compound & symmetry & case & functional & result \\
\hline
rhombohedral LiNbS$_{3}$ & R3c & (11$\bar{2}$0)-oriented surface, 9.5 Å film & DFT (LDA) & calculated electronic band gap 1.09 eV \\
trigonal CdSnMoO$_{6}$ & P312 & - & PET-OMat-S (machine-learned potential) & cell volume per atom 13.3 Å³ per atom \\